{"compound": "cubic KRbCoF6", "space_group": "F-43m", "method": "DFT-PBEsol", "remark": "doubtful", "energy relative to the composition-weighted average of Rb2CoF6 and K2CoF6 in their Fm-3m forms [meV/atom]": 3.844}